Calculated properties

When CsLa4Sb3Se2 [R3m] is calculated with DFT-HSE06, the theoretical lowest direct bandgap is 1.00 eV, the D_calc is 5.61 g/cm3 and the decomposition energy ΔE_d (compound minus competing phases) is 19 meV/atom.

We ran DFT-r2SCAN on NaTaS3 [Cmcm] and found that its volume per atom is 19.5 Å^3/atom.

When Zn3Sn3As2P4 [Cm] is calculated with LAK, the theoretical LAK meta-GGA bandgap E_g is 0.20 eV.

When RbVN2 [P4/nmm] is calculated with r2SCAN+rVV10, the formation enthalpy is -0.91 eV/atom.